First-principles data

* Cd2SeTe (space group P-4m2), -0.75% uniaxial strain along [001]: r2SCAN meta-GGA mean transverse strain 0.302 %
* Bi2S3 (space group R-3c), [0001] axis strained uniaxially by +0.8%: HSE06 hybrid DFT mean transverse strain -0.340 %
* SrSb2SnO6 (space group R3), [0001] axis strained uniaxially by +1.5%: GGA-PBEsol mean transverse strain -0.050 %
* ZnO (space group P42/mnm), +2.4% uniaxial strain along [001]: r2SCAN meta-GGA mean transverse strain -1.173 %
* GeSb2Te4 (space group R3m), +1% uniaxial strain along [11-20]: rVV10 mean transverse strain -0.283 %
* AlB2-type HfB2 (space group P6/mmm), +1% uniaxial strain along [1-100]: r2SCAN meta-GGA mean transverse strain -0.150 %
* ScAlCO (space group P63mc), +1.6% uniaxial strain along [1-100]: r2SCAN meta-GGA mean transverse strain -0.309 %
* MgHgS2 (space group P3m1), +1.5% uniaxial strain along [1-100]: HSE06 hybrid DFT mean transverse strain -0.531 %